First-principles data

We ran r2SCAN on neutral V(Sr) in SrTa₄O₁₁ [P6₃22] (Sr-rich limit) and found that its defect formation enthalpy ΔH_f is 11.41 eV.